When BaSr3Ir (Cmcm) is calculated with r²SCAN+rVV10, the EFG V$_{zz}$ (Ba) is 2.32 ×10²¹ V/m², the EFG asymmetry parameter η at the Ba site is 0.25, the magnitude of C$_{Q}$(Ba) is 13.2 MHz, the max. NQR freq. (Ba) is 6.68 MHz, the EFG V$_{zz}$ (Ir) is 10.4 ×10²¹ V/m² and the EFG asymmetry parameter η at the Ir site is 0.95.
When Au$_{3}$Cs$_{8}$HBr$_{4}$ (R$\bar{3}$m) is calculated with r²SCAN+rVV10, the EFG V$_{zz}$ (Au) is -0.83 ×10²¹ V/m², the EFG asymmetry parameter η at the Au site is 0.88, the magnitude of C$_{Q}$(Au) is 11.0 MHz and the max. NQR freq. (Au) is 6.17 MHz.
We ran r²SCAN + SOC on YFe2Co9 (P4/mbm) and found that its orbital magnetic moment of yttrium with spins along c is -0.017 μB, its orbital magnetic moment of iron with spins along c is 0.071 μB, its m$_{orb}$(Y) for M ∥ a is -0.021 μB and its m$_{orb}$(Fe) for M ∥ a is 0.075 μB.
When foordite SnNb$_{2}$O$_{6}$(100) with a cubic C(110) overlayer is calculated with r²SCAN+rVV10 with HSE06 band edges, the ΔE$_{v}$ (film relative to the substrate) is -0.50 eV and the ΔE$_{c}$ (film relative to the substrate) is 2.32 eV.